r²SCAN predicts that substitutional Al at the Σ5(310)[001] symmetric tilt grain boundary in fcc Cu (1 Al atom per 0.20 nm² of GB, loaded normal to the GB at 0 K, lateral dimensions fixed, 40-site bicrystal, minimum width 3.6 Å, GB spacing 12 Å, strain relative to the clean bicrystal length, tension positive) has a normal stress (at 18% strain) of 18.5 GPa, a normal stress (at 19.5% strain) of 19.1 GPa and a normal stress (at 20.25% strain) of 19.2 GPa.